Simulation summary

Crystal, Symmetry, Case, Functional, Remark, Result
"Ru(0001), with a full layer of H in fcc hollows", -, "surface Ru atom (bonded to 3 H and 9 Ru, and to Si of the adsorbate; 0.2 Å above the adsorbate-free surface's top heavy atom) beside intact adsorbed SiCl2, coverage 0.99 per nm²", r2SCAN on r2SCAN+rVV10 geometries, a bond of the surface opens, "Bader charge of Ru (ground state) 0.10 e; Bader charge of Ru (with the core hole, counting its charge) -0.20 e"
"indium zinc oxide (amorphous, 2 In per 1 Zn)", -, "In atom (neighbours O at 2.12, 2.13, 2.14 and 2.14 Å; H at 1.87 Å; nearest metal In at 3.13 Å; 1.87 Å from the defect) at interstitial H (charge -1; as H on metal; nearest metals In at 1.9 Å, In at 2.0 Å, Zn at 2.5 Å, Zn at 2.8 Å and In at 3.0 Å)", LAK on r2SCAN geometries, "such values missed their lab check, which had only other elements; a learned potential made the glass; usually not the lowest form at this charge", quadrupole coupling C_Q of ¹¹⁵In 165 MHz; field-gradient asymmetry η 0.81
Mn replacing Ni at the coincidence interface between NiAl(110) and Ru(0001), -, "one solute atom per 0.93 nm², matched at 8:15 surface cells, rotated by 30°, Ru strained by -0.2% and -2.2%", RPBE, "not checked against measurements; an idealized interface, with no sites tried inside the Ru", segregation energy from a substitutional site in bulk NiAl (negative if bound) (most stable site) -0.66 eV
baddeleyite (zirconium dioxide), -, "Rh-on-Zr substitution (RhZr), charge 0, spin 1/2, about C1 symmetry", PBEsol on HSE06 geometries, -, net spin on all the O atoms 0.40 electrons; net spin on all the Rh atoms 0.59 electrons; net spin on all the Zr atoms 0.01 electrons
the gas-phase protolysis HfF4 + H2O2 → Hf(OOH)F3 + HF, -, -, collision-limit rate theory on PBE0-D3(BJ)//ωB97X-D3(BJ), "the same calculation in ωB97M-V missed its lab check on rates; no saddle was found, and the real rate may be far lower", "log10 of an upper bound on the rate constant in cm³ molecule⁻¹ s⁻¹ (100 °C, high-pressure limit) -13.8; log10 of an upper bound on the rate constant in cm³ molecule⁻¹ s⁻¹ (200 °C, high-pressure limit) -12.8; log10 of an upper bound on the rate constant in cm³ molecule⁻¹ s⁻¹ (300 °C, high-pressure limit) -12.2; log10 of an upper bound on the rate constant in cm³ molecule⁻¹ s⁻¹ (400 °C, high-pressure limit) -11.7"
Ge(001)–GeO2 interface model 2, -, Ge atom (bonded to 5 O at 1.78 to 1.88 Å; 1.9 Å from the defect's centre; 5.0 Å into the amorphous GeO2 from the interface) at an O dangling bond (backed by one Ge) (charge -1; 4.4 Å into the amorphous GeO2 from the interface) in a stack, PBEsol ΔSCF on HSE06 geometries, atoms' shifts narrowly missed their lab check; one small model of the interface, core-level Ge 2p binding-energy shift (relative to the same atom without the defect) -1.13 eV; initial-state part of the Ge 2p shift (relative to the same atom without the defect) -1.07 eV; final-state (screening) part of the Ge 2p shift (relative to the same atom without the defect) -0.06 eV
Sc solute at the Σ11 (332)/[1-10] symmetrical tilt grain boundary of bcc Mo, -, one solute atom per 0.93 nm², DFT-PBEsol, the same calculation in r2SCAN missed its lab check, segregation energy from a substitutional site in bulk Mo (negative if bound) (most stable site) -0.48 eV
C diffusion along the coincidence interface of Mo(110) with two sheets of graphene, -, "matched at 16:22 surface cells, rotated by 6.2°, graphene strained by -0.1% and -2.6%", r2SCAN+rVV10, the same calculation in r2SCAN missed its lab check; an idealized interface; some host atoms leave their sites in the lowest form, energy of the interstitial C above the most stable state of C there 0.00 eV
HfZrO4, Pc, "Sr on Hf's site next to Y on Hf's site, polar orthorhombic phase, Hf and Zr in alternate (001) planes, charge -1, atom: Y with 8 O at 2.11 to 2.61 Å, part of the defect", HSE06 ΔSCF on r2SCAN geometries, "such values missed their lab check, which had only other elements", core-level Y 3d binding-energy shift (relative to Y on Hf's site at charge -1) 0.13 eV
SiO2 on Si(001) (model 3), -, "Si atom (bonded to 2 O at 1.64 Å, 1 N at 1.68 Å and 1 Si at 2.29 Å; bonded to the added N; 0.6 Å into the Si from the interface) at a regular Si-Si bond with added NH (charge 0; 1.2 Å into the Si from the interface) in a stack", HSE06 ΔSCF, atoms' shifts narrowly missed their lab check; one small model of the interface; the frozen core made Si's shifts 12% too large in test molecules, core-level Si 2p binding-energy shift (relative to the mean line inside the Si without the defect) 1.98 eV
3C-silicon carbide, -, "Cr interstitial (Cr_i), charge +1, 5 unpaired electrons, no free-carrier scattering", HSE06 (partly with r2SCAN force constants) + T-matrix and Boltzmann transport, the same calculation in r2SCAN missed its lab check on dopants that give free carriers; the defect's scattering is probably a little low; leaves out scattering by the defect's spin or reorientation; may not be converged in the phonon mesh, lattice thermal conductivity at 300 K (1e17 defects/cm³) 539 W/(m K); lattice thermal conductivity at 300 K (1e18 defects/cm³) 523 W/(m K); lattice thermal conductivity at 300 K (1e19 defects/cm³) 424 W/(m K); lattice thermal conductivity at 300 K (1e20 defects/cm³) 227 W/(m K)
dimerized Si(100) (2×1) with a single Br chemisorbed on every dimer atom, -, "one impact of a neutral 75 eV Ar atom, incident along the normal, aimed at a point 0.1 Å from the highest Si atom, on a line that passes 0.77 Å from Br 2.1 Å above the top and 0.10 Å from Si at the top, slab at 0 K", r2SCAN molecular dynamics, "not checked against measurements; the total energy wasn't well conserved; one trajectory, not a mean", kinetic energy of the reflected Ar 3.51 eV; share of its energy that the reflected Ar keeps 4.7 %; kinetic energy of the Br ejected from the front 7.74 eV; kinetic energy of the SiBr ejected from the front 1.14 eV; rotational and vibrational kinetic energy of the SiBr ejected from the front (as it comes clear) 1.06 eV
cubic diamond (carbon), -, "Mg–Si defect pair (MgC–SiC), charge -1, spin 1/2, about Cs symmetry, nucleus: C with 4 C at 1.51 to 1.55 Å, 4.41 Å from the atom with the most spin, mean of 2 alike", r2SCAN on HSE06 geometries, in a test radical the isotropic part was over 25% off the all-electron value, isotropic ¹³C hyperfine coupling a 14.4 MHz; axial ¹³C hyperfine coupling b (A∥ = a + 2b) 1.02 MHz
pristine (100) face of TiN, -, "ordered monolayer of the phosphonic acid C12H24F3O3P (R-PO(OH)2 → RPO3H* + ½ H2, R = 12,12,12-trifluorododecyl)", optB88-vdW on rev-vdW-DF2 geometries, "not checked against measurements; a small difference, which magnifies errors", "reaction energy per added molecule (on going from 3.20 to 3.74 per nm², negative if favourable) -4.7 eV; reaction energy per added molecule (on going from 3.74 to 4.48 per nm², negative if favourable) -5.1 eV"
"fluorinated monoclinic HfO2(-111), with 18.3 F per nm², then modified (O replaced by 2 F: 2.3 per nm²)", -, "recoil ejection of HfF4 from the surface, kick along the outward normal to the group HfF4 as a whole with ligands that it shared with its neighbours, which has 3 Hf-F and 2 F-Hf bonds to the surface and whose Hf lies 1.52 Å below the highest atom, 1.31 nm² cell at 0 K", r2SCAN molecular dynamics, "not checked against measurements; may be off, as the trajectory didn't conserve energy well; a weaker kick sends it skimming sideways, and might free it in the end; the threshold for a recoil of one of its atoms alone could be quite different", threshold recoil energy 10.1 eV
"WOF4* dissociation to WF4* + O* over Si-precovered, Si-terminated tetragonal WSi2(112) (14.5 adatoms/nm²)", -, 1.24 nm² cell, rev-vdW-DF2, "this method missed its lab check on clean surfaces' barriers; the search may have missed a lower arrangement of the layer; only an estimate, as no saddle converged; the clean surface's value is doubtful", "energy of the transition state less that on the clean surface, both relative to the gas -1.04 eV"
cubic scandia, -, "Al-on-Sc substitution (AlSc), on the Sc site with 6 O neighbours at a mean 2.12 Å, net spin 1 μB at charge +1 and 0 μB at charge 0, in a metastable form at charge 0", HISS + one-dimensional multiphonon theory with HSE06 coupling, "from an extrapolated curve; near or past the s-wave limit, so it only shows fast capture; such values missed their lab check badly, and real capture can be far faster", direct multiphonon capture cross-section at 300 K (hole capture at charge 0) 5.2e-15 cm²
aluminum arsenide, "F-43m, No. 216", "under a constant hydrostatic pressure of 8 GPa, in tension along [111], other stresses relaxed, stress and strain counted from the hydrostatic state", DFT-r2SCAN, -, "transverse strain (along [1-10], at 1% tensile strain) -0.3 %; transverse strain (along [1-10], at 2.5% tensile strain) -0.6 %; transverse strain (along [1-10], at 5% tensile strain) -1.2 %; transverse strain (along [1-10], at 7.5% tensile strain) -1.7 %; transverse strain (along [1-10], at 10% tensile strain) -2.2 %; transverse strain (along [1-10], at 12.5% tensile strain) -2.5 %"
Pt(111) (clean surface), -, "ordered monolayer of the alkyne C6H10 (R-C≡CH → RCC* + ½ H2, R = butyl), 3.75 molecules per nm², 1 per cell", rev-vdW-DF2, this kind of calculation missed its lab check; such tilts were far too large, tilt of the tails from the surface normal 58 degrees
titanium disilicide, "Cmcm, No. 63", "S interstitial (S_i), most stable site, S taken from S2 gas", PBEsol on rescaled r2SCAN geometries, not checked against measurements, solution energy (without zero-point energy) 3.77 eV; solution energy (with zero-point energy from r2SCAN) 3.82 eV
the gas-phase protolysis Mo(OH)3F3 + H2O → Mo(OH)4F2 + HF, -, -, CCSD(T)//ωB97X-D3(BJ), the same calculation in ωB97M-V missed its lab check on transition metals' reaction enthalpies, reaction enthalpy at 298 K 17.5 kJ/mol
"indium gallium oxide (amorphous, 2 In per 1 Ga)", -, "O atom (bonded to 2 In and 2 Ga at 1.93 to 2.22 Å), defect-free, quenched sample 3", HSE06 on r2SCAN geometries, such values missed their lab check; a learned potential made the glass, quadrupole coupling C_Q of ¹⁷O -2.42 MHz
amorphous carbon-doped silicon oxide (SiCOH) with a methyl/Si molar ratio of one third (represented by Si30C10O55H30), -, "reaction Si-O + HBr → Si-Br + H-O of one molecule with one Si-O bond, at one 1.62 Å bond picked as typical, with the attacked Si bonded to 4 O, and the leaving O to 2 Si at an angle of 137° to the bond", transition-state theory on r2SCAN+rVV10, "not checked against measurements; the glass is a bond-switching model; rough, as the saddle's unstable mode wasn't resolved; the attacked bond doesn't fully break; no tunnelling or back reaction", "log10 of the prefactor in s⁻¹ (including the zero-point term, 900 °C) 11.9"
amorphous SiBCN with 8% H (modelled as Si28B24N54C8H10), -, "reaction Si-N + CH3OH → Si-OCH3 + H-N of one molecule with one Si-N bond, at one 1.84 Å bond picked for a low transition state and for a low product, with the attacked Si bonded to 4 N, and the leaving N to 3 Si at angles of 108° and 129° to the bond", transition-state theory on r2SCAN+rVV10, not checked against measurements; the glass is a bond-switching model; no tunnelling or back reaction, "log10 of the prefactor in s⁻¹ (including the zero-point term, 25 °C) 13.2; log10 of the prefactor in s⁻¹ (including the zero-point term, 400 °C) 12.8; log10 of the prefactor in s⁻¹ (including the zero-point term, 900 °C) 12.6"
"TaN/o-Hf0.5Zr0.5O2/TaN stack in short circuit ((001)-oriented Pca2_1 film, Ta-terminated (111) electrodes)", -, "8 cation planes thick, ordered alloy, rock-salt TaN strained to fit the film, abrupt single-domain model, polarization counted from cubic fluorite, with 1/2 O removed and 1/2 N added for each outermost cation at its top interface, polarized away from the top interface", PBEsol with a finer k-mesh on r2SCAN+rVV10 geometries, not checked against measurements; an electrode reconstructed; an electrode reconstructed in the reference capacitor; includes any change in the interface's reconstruction, "energy change from the stoichiometric interface (relative to O2 and N2 at 0 K, uncorrected) 0.79 eV per O replaced"
amorphous In-Ga-Zn oxide (In:Ga:Zn = 1:3:6), -, "Zn atom (bonded to 4 O; 3.09 Å from the defect) at interstitial H (charge -1; as H on metal; nearest metals Zn at 1.7 Å, Zn at 1.9 Å, Zn at 2.0 Å, Zn at 3.1 Å and Zn at 3.4 Å)", DFT-r2SCAN, "not checked against measurements; a learned potential made the glass; usually not the lowest form at this charge; includes a lasting rearrangement of the glass; without the cell's charged background, about 0.2 eV higher per unit of positive charge; with the core hole its sign may differ", initial-state Zn 1s binding-energy shift (relative to its element's mean in the defect-free film) 0.19 eV; initial-state Zn 1s binding-energy shift (relative to the same atom without the defect) 0.20 eV
atomic-H-covered Al/Cu-terminated η2-CuAl(001) surface (axes b < c < a), -, 1.23 nm² cell, rev-vdW-DF2, "not checked against measurements; the surface itself rearranges; at best metastable in rev-vdW-DF2; may be far too high, as forms that rebuild the surface were set aside", "mean formation energy per adsorbate (23.5 per nm², against H2(g)) 0.11 eV"
cubic boron nitride, -, "C–Si defect pair (CN–SiB), charge +1, spin 1/2, about C3v symmetry, nucleus: B with 4 N at 1.56 Å, 2.83 Å from the atom with the most spin, mean of 3 alike", PBEsol on HSE06 geometries, probably depends on the cell's size, isotropic ¹¹B hyperfine coupling a -2.82 MHz; axial ¹¹B hyperfine coupling b (A∥ = a + 2b) 0.30 MHz; quadrupole coupling eQVzz/h of ¹¹B 0.06 MHz; net spin on the atom (in its Voronoi cell) -0.001 electrons
reactant complex of the gas-phase ligand exchange Pt(acac)2 + BCl3 → Pt(acac)Cl + BCl2OC(CH3)(CHC(CH3)(O)), -, singlet; acac: acetylacetonate, ωB97X-D3(BJ), -, entropy at 298 K and 1 bar relative to the separated reactants -169.1 J/(mol K); total Hirshfeld charge on the first reactant's atoms 0.43 e
CuBr(110) surface, -, "reaction Cu* + Br* + 2 PMe3(g) → Cu vacancy + CuBr(PMe3)2(g) at a top Cu atom (originally bonded to 3 Br), 1.78 nm² cell", r2SCAN+rVV10, "not checked against measurements; the whole slab distorted, so it may not be the real surface", overall reaction energy per atom removed -0.71 eV
Hf0.5Zr0.5O2 in the tetragonal P42/nmc phase with 6.25% magnesium and 12.5% niobium substitution on the cation sublattice, -, "stress-free, one quasi-random Hf13Zr13Nb4Mg2O64 cell", r2SCAN+rVV10, "this method missed its lab check; the tetragonal cell is distorted, and is tetragonal only on average", energy relative to the polar Pca21 phase 36.2 meV per formula unit
unsupported 6-cation-layer Hf0.5Zr0.5O2 (001) slab cleaved from the monoclinic P21/c phase, -, "Hf and Zr in alternate planes, 2×1 cell, bare, doped with 1 Y for Hf and 1 interstitial H per 53 Å² cell, dopants in the outermost cation layer at the face with the lower vacuum level before doping", PBEsol on r2SCAN+rVV10 geometries, the same calculation in r2SCAN+rVV10 missed its lab check, segregation energy from the film's middle (negative if favorable) -1.642 eV per Y